hexagonal lanthanum sesquioxide, Co interstitial (Coᵢ), using elemental reference phases for the atomic chemical potentials | HSE06 hybrid DFT (remark: a lower state may be missing; an unsure finite-size correction; a hybrid suits this metal reservoir poorly; not checked against measurements) | formation energy at the VBM for charge state +5 -4.70 eV
rutile SnO2 (P42/mnm), F on O's site next to Zn on Sn's site, in its lowest form at each charge | HSEsol (remark: not checked against measurements) | minimum eigenvalue of the elastic dipole tensor P(q = -1), electron chemical potential at the VBM (positive for a defect that expands the host) -0.7 eV | elastic dipole P_mid (intermediate eigenvalue, positive for outward expansion of the crystal), charge -1, E_F = VBM 0.6 eV | maximum eigenvalue of the elastic dipole tensor P_ij for q = -1 and E_F = E_VBM (positive = expansive) 5.1 eV
reaction Ru(PhEt)(chd)* + O* → Ru(cyclo[CH2CHCHCHCHCH])(PhEt)* + OH* on Ru(10-11), PhEt: ethylbenzene, chd: 1,3-cyclohexadiene | rev-vdW-DF2 (remark: this method puts whole depositions too far uphill; an adsorbed state has a lower form, perhaps behind a barrier; an adsorbate's ring lies on the surface, and has nearly left its metal) | Δ_rE for separately adsorbed species -2.86 eV
a-In-Zn-O (cation ratio In:Zn = 1:5), O atom (bonded to 4 Zn at 1.88 to 2.03 Å), quenched structure 3, no defects | HSE06 on r2SCAN geometries (remark: such values missed their lab check; a learned potential made the glass; the sign means little, as η is near 1) | NQCC C_Q for ¹⁷O 1.85 MHz